ZnSb2O4 (P42/mbc, #135), N atom occupying an O lattice site (N_{O}), site 8g at 0.18 0.68 0.25, in the growth that favours it most by r²SCAN with HSE06 band edges -> formation energy ΔE_f with the Fermi level at the center of the bandgap 2.41 eV